Simulation summary

A C atom (in C11H10Co2O5; bonded to 2 C and 2 Co) of the adsorbed product of the step CCTBA → CO* + C11H10Co2O5* (CCTBA dissociates at its Co-C bond) on bare TiN (100) substrate (coverage 0.86 per nm²) was studied in r2SCAN+rVV10 (remark: the product may have lower forms), where its d_min(C–C) equals 1.31 Å, its longest C-C bond distance equals 1.50 Å, its min. C-Co bond distance equals 1.94 Å, its largest bond length d(C–Co) equals 2.19 Å and its z − z(top heavy atom of the adsorbate-free surface) equals 4.3 Å.
Within r2SCAN+rVV10, a C atom (bonded to 3 C) of intact adsorbed Pt(MeCp)Me3 on bare GaAs (110) substrate (coverage 0.74 per nm²) (remark: partly dissociated, with a bond stretched by over 18%) is found to have a d_min(C–C) of 1.41 Å, a longest C-C bond distance of 1.49 Å and a z − z(top heavy atom of the adsorbate-free surface) of 2.5 Å.
Within r2SCAN+rVV10, a C atom (in C12H10Co2O6; bonded to 3 C and Co) of reacted dicobalt hexacarbonyl tert-butylacetylene (rearranged) on clean (-111) face of HfO2 in the monoclinic phase (coverage 0.76 per nm²) (remark: other products may be lower) is found to have a d_min(C–C) of 1.42 Å, a longest C-C bond distance of 1.51 Å, a carbon–cobalt bond length of 2.11 Å and a z − z(top heavy atom of the adsorbate-free surface) of 3.2 Å.
Within r2SCAN+rVV10, a C atom (in a molecule with no bond to the surface; bonded to 4 C; one of 2 alike) of intact adsorbed 2,2,6,6-tetramethyl-3,5-heptanedione (enol) on β-Si3N4(0001) with 6.0 NH2 and 6.0 NH per nm² (coverage 0.67 per nm²) is found to have a d_min(C–C) of 1.53 Å, a longest C-C bond distance of 1.54 Å and a z − z(top heavy atom of the adsorbate-free surface) of 3.5 Å.
Within r2SCAN+rVV10, a C atom (in C5H4; bonded to 2 C, and to 2 Ir of the surface) of the adsorbed product of the step C5H5* → C5H4* + H* (earlier: Cp is adsorbed alone) on bare (111)-oriented iridium surface (coverage 0.98 per nm²) (remark: the product may have lower forms) is found to have a d_min(C–C) of 1.48 Å, a longest C-C bond distance of 1.49 Å, a closest C–Ir contact distance to the surface of 2.07 Å, a maximum bond length r_max(C–Ir_surf) of 2.37 Å and a z − z(top heavy atom of the adsorbate-free surface) of 1.7 Å.